Computed values

Compound, Space group, Functional, Result
C14H10Cl2N2O, P-1, r²SCAN+rVV10, DOS effective mass m_d* of the conduction band 11 m_e; N_c at 300 K 9.2e+20 cm^-3; energy separation to the next conduction band 0.00 eV; hole eff. mass 11 m_e; density-of-states mass m_d* for holes 8.7 m_e; effective density of states in the valence band at 300 K 6.4e+20 cm^-3
C13H13NO6, P-1, hybrid DFT (HSE06), computed band gap E_g 3.0 eV
Mg3TaPt12, P4/mmm, DFT (r2SCAN), ε_2 at 0.5 eV excluding the intraband (Drude) term 52; ε_2 at 0.75 eV excluding the intraband (Drude) term 43; ε_2 at 1 eV excluding the intraband (Drude) term 41; ε_2 at 1.25 eV excluding the intraband (Drude) term 35; ε_2 at 1.5 eV excluding the intraband (Drude) term 30; ε_2 at 2 eV excluding the intraband (Drude) term 40
Rb2KWS4, I-4, r²SCAN+rVV10, net magnetic moment μ 0.0 μB/atom
LuTaB4, Immm, DFT (r2SCAN), Ta quadrupolar coupling magnitude 849 MHz; frequency of the uppermost Ta NQR line 181 MHz; zz component of the B electric-field-gradient tensor in its principal axis system -0.34 ×10²¹ V/m²; EFG asymmetry parameter η at the B site 0.97; B quadrupolar coupling magnitude 0.330 MHz; frequency of the uppermost B NQR line 0.189 MHz
ordered Sr0.5Ca0.5MgAu2, R-3m, DFT (r2SCAN), density of states at the Fermi level with spin-orbit coupling 0.46 per eV per atom
Ba2B2O5, P21/c, DFT (r2SCAN), effective mass of holes in a direction inclined at 7° to [101] 2.5 m_e; effective mass of holes in a direction inclined at 5° to [10−1] 9.3 m_e; hole effective mass along [010] 22 m_e
YBiSiO5, Pbca, DFT (r2SCAN), conduction-band effective mass 1.20 m_e
Sc2PtAu, Amm2, DFT (r2SCAN), "ħω_p (intraband, unscreened) 4.12 eV; smallest principal Drude plasma energy ħω_p 3.45 eV; lowest plasmon frequency 11.72 eV; LSPR quality factor −ε′/ε″ (λ = 633 nm) 0.25; total solar absorptance of an opaque surface 41 %; luminous transmittance of a 10 nm thick film 35 %"
ordered AuIn1.5Ga0.5, P-4m2, DFT (r2SCAN), wavelength of the reflectance dip 720 nm; dip reflectivity R_dip 60 %
Cs2PaI8, C2/m, r²SCAN+rVV10, net magnetic moment μ 0.0 μB/atom
BaLa2Si6, P6/mmm, DFT (r2SCAN), V/N 23 Å^3/atom
Cs2Ag2PbBr6, C2/m, hybrid DFT (HSE06), computed band gap E_g 2.9 eV
NbPd9Al2, P4/mmm, DFT (r2SCAN), V/N 15 Å^3/atom
MgNiTi(PO4)3, R3c, r²SCAN+U, 3d-projected local density of states at the Fermi level per eV per nickel atom 0.36; 3d-projected local density of states at the Fermi level per eV per titanium atom 0.004; 3p-projected local density of states at the Fermi level per eV per phosphorus atom 0.004; 2p-projected local density of states at the Fermi level per eV per oxygen atom 0.10
CaRhAs2, Pnma, DFT (r2SCAN), average interband contribution to Im(ε) in the 800–2500 nm range 18